| formula | space group | functional | remark | formation enthalpy [eV atom⁻¹] | experimental value |
|---|---|---|---|---|---|
| δ-MoN | P63mc | r2SCAN | - | -0.51 | MoN (phase not stated): formation enthalpy -17 kcal/mol |
| Ca3Cu2O5 | Immm | RPA@r2SCAN | - | -2.20 | - |
| FeGe4O4 | Ibam | LDA | doubtful: it includes the strain energy of another functional's geometry | -0.92 | - |
| CsBH2F2 | P1 | LDA | - | -1.80 | - |
| HfZrSnO6 (hafnium zirconium tin oxide) | P3m1 | TPSS | doubtful: it includes the strain energy of another functional's geometry | -2.87 | - |
| C9H4IN3S2 | P2_1/c | r2SCAN+rVV10 | doubtful: it includes the strain energy of another functional's geometry | 0.09 | - |
| Ni2GeSi | P4/nmm | HSE06 | doubtful: it includes the strain energy of another functional's geometry | -0.36 | - |
| SiF4 | C2/c | PET-MAD-S 1.6+D3(BJ) (machine-learned potential) | - | -3.38 | - |